| Crystal | System | Theory | Remark | ΔΔE_TS (covered − clean, each vs. gas phase) [eV] |
|---|---|---|---|---|
| the reaction H2* + Cl* → HCl* + H* on Si-terminated Mo3Si(110) precovered with 8.9 Cl per nm² | 1.35 nm² cell | rev-vdW-DF2 | this method missed its lab check on clean surfaces' barriers; the layer rearranges into a higher form than its reference, and a lower one may exist; the barrier may be too low, as DFT didn't follow the whole path; it binds differently on the clean surface | 1.38 |